DFT results

We ran DFT-r2SCAN on Ba$_{2}$(O$_{2}$)F$_{2}$ in P2$_{1}$/c and found that its average Bader charge of Ba is 1.65 e, its average Bader charge of O is -0.80 e and its average Bader charge of F is -0.85 e. We ran DFT-r2SCAN on Ba2SrAg6 in P6/mmm and found that its average Bader charge of Ba is 1.27 e, its average Bader charge of Sr is 1.41 e and its average Bader charge of Ag is -0.66 e.